Computed values

## AgCoScF₆ (P-31c)
r2SCAN+U results
average spin moment ms per Co site including the moments it induces: 3 Bohr magnetons

## VSb₂F₈ (C2/c)
r2SCAN+U results
average spin moment ms per V site including the moments it induces: 3 Bohr magnetons

## Ba₂ScIrO₆ (Fm-3m)
r2SCAN results
average spin moment ms per Ir site including the moments it induces: 1.98 Bohr magnetons

## FeAgSb6 (C2/m)
r2SCAN results
average spin moment ms per Fe site including the moments it induces: 0.69 Bohr magnetons

## La₂MnFeO₆ (C2/m)
r2SCAN results
average spin moment ms per Mn site including the moments it induces: 3.98 Bohr magnetons
average spin moment ms per Fe site including the moments it induces: 4.74 Bohr magnetons

## Sr₂Pb₂CuFeO₆ (Pnc2)
r2SCAN results
average spin moment ms per Fe site including the moments it induces: 4.74 Bohr magnetons

## SrCoNbO₅ (C2/c)
r2SCAN+U results
average spin moment ms per Co site including the moments it induces: 4 Bohr magnetons

## CrNb2O6 (C2/c)
r2SCAN results
average spin moment ms per Cr site including the moments it induces: 3.95 Bohr magnetons

## Ti6CrRu5 (Immm)
r2SCAN results
average spin moment ms per Cr site including the moments it induces: 1.27 Bohr magnetons

## MnSbO₄ (Pbcn)
r2SCAN+U results
average spin moment ms per Mn site including the moments it induces: 4 Bohr magnetons

## Sr₃LaFe₄O₁₂ (Im-3m)
r2SCAN results
average spin moment ms per Fe site including the moments it induces: 4.06 Bohr magnetons

## Ba₃Y₂ReO₉ (P-3m1)
r2SCAN results
average spin moment ms per Re site including the moments it induces: 0.99 Bohr magnetons

## LiMnHP₂O₇ (P-1)
r2SCAN+U results
average spin moment ms per Mn site including the moments it induces: 5 Bohr magnetons

## Cu₂As₂O₇ (C2/c)
r2SCAN results
average spin moment ms per Cu site including the moments it induces: 1 Bohr magnetons

## NiRh₂O₆ (P-31m)
r2SCAN results
average spin moment ms per Ni site including the moments it induces: 1.52 Bohr magnetons
average spin moment ms per Rh site including the moments it induces: 1.76 Bohr magnetons

## Ti₆PtGa (Pm-3)
r2SCAN results
average spin moment ms per Ti site including the moments it induces: 0.11 Bohr magnetons

## TiVZn₂ (P4/mmm)
r2SCAN results
average spin moment ms per V site including the moments it induces: 1.15 Bohr magnetons

## CsMn2InBr6 (C2/c)
r2SCAN+U+rVV10 results
average spin moment ms per Mn site including the moments it induces: 5 Bohr magnetons

## CrB₂O₄ (C2/c)
r2SCAN+U results
average spin moment ms per Cr site including the moments it induces: 4 Bohr magnetons

## AgCrSe2 (P-3m1)
r2SCAN results
average spin moment ms per Cr site including the moments it induces: 3 Bohr magnetons

## MnGa4O8 (C2/m)
r2SCAN+U results
average spin moment ms per Mn site including the moments it induces: 3 Bohr magnetons

## Cr₂WF₈ (P-1)
r2SCAN+U results
average spin moment ms per Cr site including the moments it induces: 4 Bohr magnetons
average spin moment ms per W site including the moments it induces: 2 Bohr magnetons

## Na4EuSi2Po6 (C2)
r2SCAN+U results
average spin moment ms per Eu site including the moments it induces: 6.97 Bohr magnetons

## Bi₂NiSnO₆ (P2₁/c)
r2SCAN+U results
average spin moment ms per Ni site including the moments it induces: 2 Bohr magnetons